Simulation summary

crystal; space group; system; method; conduction-electron plasma energy [eV]; measured
GaIn₆; Pbcm, #57; -; r2SCAN, from the optical spectrum; 5.77; -
Li4Bi3; Immm; wavelength: 633, thickness: 10; r2SCAN, from the optical spectrum; 6.79; -
Ga₁₂Mg₁₇; I-43m, #217; -; r2SCAN, from the optical spectrum; 3.98; -
fluorite-type CoSi₂; Fm-3m, #225; -; r2SCAN, from the optical spectrum; 6.56; plasma energy = 5.8 eV (optical)
CuNdCsTe₃; R3m, #160; -; r2SCAN, from the optical spectrum; 1.92; -
Ac₄AsS₃; C2/m, #12; -; r2SCAN, from the optical spectrum; 4.88; -
CuLaPO; P4/nmm, #129; -; r2SCAN+rVV10, from the optical spectrum; 3.43; -
Ti₂Zr₂LaBa₃N₈; C2/m, #12; -; r2SCAN+rVV10, from the optical spectrum; 2.38; -
Li3SnGe2; I41/a; -; r2SCAN, from the optical spectrum; 1.57; -
Nb₄CaO₈; Cm, #8; -; r2SCAN, from the optical spectrum; 1.69; -
Bi₂La₅O₆; I4/mmm, #139; -; r2SCAN, from the optical spectrum; 3.73; -
Rb11Ag3O5; R3m; wavelength: 633, thickness: 10; r2SCAN, from the optical spectrum; 2.40; -